| compound | space group | theory | energy of mixing from Ba2CdBi2 and Ba2CdAs2 in the Cmc21 structure [meV/atom] |
|---|---|---|---|
| Ba$_2$CdBiAs | Cmc2$_1$, No. 36 | r2SCAN+SOC | 1.700 |
| Ba4Cd2Bi3As | Cm | r2SCAN+SOC | 6.885 |